formula & space group & method & result \\
\hline
NaSb(SO4)2 & C2/m & r2SCAN shifted to the HSE06 gap & refractive index at 589 nm for light polarized at 24° to a 1.78; n$_{b}$(589 nm) 1.81; RI at 589 nm (24° from the c axis) 1.82 \\
YBiSn$_{2}$O$_{7}$ & Imma & DFT (r2SCAN) & stiffness matrix element C$_{11}$ 299 GPa; stiffness matrix element C$_{12}$ 125 GPa; stiffness matrix element C$_{13}$ 118 GPa; stiffness matrix element C$_{22}$ 301 GPa; stiffness matrix element C$_{23}$ 115 GPa; stiffness matrix element C$_{33}$ 310 GPa \\
KLiPu$_{2}$S$_{4}$ & Cmcm & DFT (r2SCAN) & hole effective mass along the c axis 0.65 m_e; m$_{h}$* along a 0.85 m_e; hole mass along the b-axis 1.0 m_e \\
NiPt5 & C2/m & DFT (r2SCAN) & net magnetic moment μ 0.50 μ_B/atom \\
scandium monoxide & R$\bar{3}$m & DFT (r2SCAN) & absorptive part of the interband relative permittivity at 3 eV 2.6; absorptive part of the interband relative permittivity at 5 eV 2.0 \\
Cs$_{4}$PuF$_{10}$ & I4/m & DFT (r2SCAN) & net magnetic moment μ 0.13 μ_B/atom \\
RbLa$_{2}$CuSe$_{3}$S & Cmcm & r2SCAN+rVV10 & 4p orbital population per Rb atom (occupied states) 6.0; barycentre of the filled part of the Rb 4p band referenced to the valence band edge E$_{v}$ -10.56 eV; 5d orbital population per La atom (occupied states) 1.8; 4f orbital population per La atom (occupied states) 0.2; barycentre of the filled part of the La 4f band referenced to the valence band edge E$_{v}$ -1.43 eV; 3d orbital population per Cu atom (occupied states) 9.8 \\
tantalum ditelluride & R$\bar{3}$m & r2SCAN+rVV10 & average interband ε₂ between 800 and 2500 nm 11 \\
Gd6Zn23 & Fm-3m & DFT (r2SCAN) & V/N 17.4 Å3/atom \\
C$_{12}$H$_{12}$N$_{2}$O$_{3}$S & P$\bar{1}$ & r2SCAN+rVV10 & 2p orbital population per C atom (occupied states) 2.8; barycentre of the filled part of the C 2p band referenced to the valence band edge E$_{v}$ -5.49 eV; 1s orbital population per H atom (occupied states) 0.7; barycentre of the filled part of the H 1s band referenced to the valence band edge E$_{v}$ -5.89 eV; 2p orbital population per O atom (occupied states) 4.3; barycentre of the filled part of the O 2p band referenced to the valence band edge E$_{v}$ -4.93 eV \\
Ti$_{2}$Mn & I4/mcm & DFT (r2SCAN) & magnetization 0.12 T; spin polarization at the Fermi level 36 % \\
Nb$_{3}$S$_{4}$ & C2/m & DFT (r2SCAN) & average Bader volume per Nb atom 13.5 Å^3; average Bader volume per S atom 21.4 Å^3 \\